DFT results

Crystal	Symmetry	System	Theory	Remark	ΔEf [eV per atom]	lab value
TiPdZn2	F-43m	-	PBEsol	-	-0.42	-
triclinic V2NiF12	P-1, triclinic	sheet, 1-layer	rVV10	-	-2.62	-
orthorhombic Al2AuZr	Cmcm, orthorhombic	-	AM05	doubtful: it includes the strain energy of another functional's geometry	-0.54	-
Ca3Ir2Zn3	Cmcm	-	r²SCAN+SOC	doubtful: it includes the strain energy of another functional's geometry	-0.41	-
monoclinic BiMoTi4	C2/m, monoclinic	-	HSE06	doubtful: it includes the strain energy of another functional's geometry	-0.16	-
MgZr5Zn4	P4/mmm	-	BEEF-vdW	doubtful: it includes the strain energy of another functional's geometry	-0.20	-
TiHfZrTaSe8	Cm	-	MS-B86bl	doubtful: it includes the strain energy of another functional's geometry	-1.09	-
tetragonal InMg2SrGe	I4mm, tetragonal	-	PBEsol	-	-0.41	-
Ir10CoAu	C2/m	-	PBEsol	-	0.15	-
tetragonal Au5La4Ca	P4/mmm, tetragonal	-	PBEsol	-	-0.74	-
KHO	P21/c	-	LDA	doubtful: it includes the strain energy of another functional's geometry	-1.59	KHO (monoclinic, P21/m): formation enthalpy -424.7 kJ/mol, or -1.467 eV/atom (298.15 K)
trigonal MoW2SiC4	P3m1, trigonal	-	PBEsol	-	0.39	-